Calculated properties

Ba₂La₂O₅ (P2₁/c) (+0.75% biaxial strain parallel to (001)) was studied in PET-OMat-S (machine-learned potential), where its energy relative to the unstrained cell equals 0.743 meV/atom and its mean in-plane stress, positive in tension equals 0.843 GPa.
Co₂AgNi₅ (P2) (+0.75% biaxial strain parallel to (001)) was studied in PBEsol+DMFT, where its largest lasting moment of a d shell in the paramagnet equals 1.378 μB, its largest instantaneous moment of a d shell equals 1.788 μB and its mass enhancement of the quasiparticles equals 3.175.
Lu₂Ge₂O₅ (P3̄m1) (keeping the Sc₂Ge₂O₅ lattice) was studied in r2SCAN+rVV10, where its mean distance to the nearest neighbour equals 2.218 Å and its mean distance from the Lu site to its 3 nearest neighbours equals 2.061 Å.
PbCd₃S₄ (Pm) (+1.5% biaxial strain parallel to (001)) was studied in PET-OMat-S+D3(BJ) (machine-learned potential), where its volume equals 26.8 Å³ per atom.
Within optB88-vdW, niobium(IV) oxide (NbO₂) (P6₃/mmc) is found to have a density of states within about 0.4 eV of the Fermi level of 0.675 states/eV per atom.
Within DFT-r2SCAN, In₂B₂N₃P (Imm2) is found to have a hole mass (harmonic mean over directions) of 0.294 m_e.
Within PBEsol+DMFT, LuCoGe3 (I4mm) is found to have a largest lasting moment of a d shell in the paramagnet of 0.064 μB, a largest instantaneous moment of a d shell of 1.337 μB and a mass enhancement of the quasiparticles of 1.103.
Co3Ni3In2 (R3m) was studied in DFT-r2SCAN, where its density equals 9.229 g/cm³, its mean distance to the nearest neighbour equals 2.542 Å, its lattice constant a equals 4.190 Å, its lattice constant c equals 20.68 Å and its mean distance from the In site to its 8 nearest neighbours equals 2.573 Å.
Within DFT-HSE06, Cs₃ClBr₂ (P3̄m1) is found to have a bulk modulus of 12 GPa.
Na₂CoF₂Cl₂ (C2/m) (spin spiral with a rotation angle of 90°) was studied in DFT-HSE06 (remark: doubtful), where its energy relative to the parallel start equals -0.308 meV per Co atom.
Within evGW0@r2SCAN, As₂SnTeSe₄ (P1) (keeping the Sb₂SnTeSe₄ lattice) is found to have a calculated band gap of 1.96 eV.
Cs2SnF6 (Fm-3m) was studied in DFT (LDA) (remark: without LO-TO splitting), where its top optical phonon equals 553 cm⁻¹.